Crystal  Space group  System  Functional  Remark  Result
Pb$_{4}$SSe$_{2}$Te  R3m  biaxially strained by +1% in the (0001) plane  PBE  -  harmonic mean of the directional hole effective masses 0.143 m_e; strain energy per atom 1.257 meV atom⁻¹; avg. in-plane stress (+ = tension) 0.668 GPa
YAlN2  P4/mmm  -  r²SCAN  -  harmonic mean of the directional hole effective masses 0.296 m_e
W3MoSe8  P-6m2  -3% biaxial strain in the (0001) plane, other dimensions held  PBE+D3(BJ)  doubtful  harmonic mean of the directional hole effective masses 0.574 m_e
cubic perovskite barium titanium oxide  -  -  PBEsol  doubtful  harmonic mean of the directional hole effective masses 1.142 m_e